formula	symmetry	system	theory	remark	result
Ba2In5Al3	P-4m2	+0.75% biaxial strain in the (001) plane	r2SCAN meta-GGA	-	a 4.877 Å; c-axis length 11.69 Å; density 5.554 g/cm³; mean NN distance 2.990 Å; minimum distance from Al to its nearest neighbors 2.731 Å; distance from Al to its farthest first-shell neighbor 2.815 Å
Ga2Al2NAs3	P-4m2, #115	biaxial ε_∥ = +1.5%, (001) plane	GFN1-xTB (tight binding)	-	V/N 20 A^3/atom
Mn2CoInN	P4/mmm, #123	-	SevenNet-l3i5 (machine-learned potential)	-	bulk modulus B 169 GPa
IrSbTe	P2_1/c, #14	-	TM	doubtful: it includes the strain energy of another functional's geometry	formation energy per atom -0.4 eV per atom